With r²SCAN+rVV10 with HSE06 band edges, we obtain for monolayer TiS3 on Nb2CS2 (remark: this method failed a lab check: a barrier's change between two contacts, against spectra) an electron injection barrier of 0.867 eV and a hole injection barrier of 0.248 eV.
Calculations on the β-AlGa0.5In0.5O3/β-Ga2O3 heterojunction on a (−201) β-AlGa0.5In0.5O3 substrate with a dielectric-dependent hybrid with spin–orbit coupling (remark: this method failed a lab check: barrier for holes) yield a hole barrier from the first layer into the second layer of 0.136 eV.
Calculations on Fm-3m YSb(100) on Fm-3m MgO(100) with r²SCAN+rVV10 yield a shortest interatomic distance across the interface of 2.26 angstrom and an interface dipole potential step ΔV of 1.06 eV.
Calculations on the interface between Al$_{0.6}$Ga$_{0.4}$O$_{1.5}$ and 4H-SiC with dielectric-dependent PBE0 (remark: a learned potential made the glass) yield a computed energy gap of the insulator of 6.086 eV.
With a dielectric-dependent hybrid with spin–orbit coupling, we obtain for YScO3/Ba0.5Ca0.5SnO3 on GdScO3(001) a hole barrier from the first layer into the second layer of 0.887 eV, a computed band gap of the first layer of 6.651 eV and a computed band gap of the second layer of 4.330 eV.
With r²SCAN+rVV10 with HSE06 band edges, we obtain for a film of P-3m1 Ta$_{2}$C(0001) on P-31m BaSb$_{2}$O$_{6}$(10-11) (remark: this method failed a lab check: a barrier's change between two metals on one substrate) an electron injection barrier of 0.93 eV and a hole injection barrier of 3.93 eV.
With r²SCAN+rVV10 with dielectric-dependent hybrid r²SCAN band edges, we obtain for I-42d CuAlSe2(101) on I-42d CuInS2(101) (remark: not checked against measurements) a hole barrier from the film into the substrate of -0.18 eV and an electron barrier from the substrate into the film of 1.23 eV.
With r²SCAN+rVV10, we obtain for Pm-3m SmRh(100)/Pnma GaO$_{2}$H(100) (remark: this method failed a lab check: work of separation) a work of separation of 1.87 J m⁻².